- a Si vacancy with 3 N in place of 3 C beside it near the interface of nitrided SiO2 on the polar faces of 4H-SiC, 3.2 Å into the 4H-SiC from interface 1, the Si face, (0001), of 4H-SiC against nitrided SiO2: HISS (remark: one site in one model; shallow levels aren't counted) stable charge state in the p-type limit (E_F at the top of the 4H-SiC valence band) 1 e, thermodynamically stable charge state with the Fermi level at the 4H-SiC CBM -1 e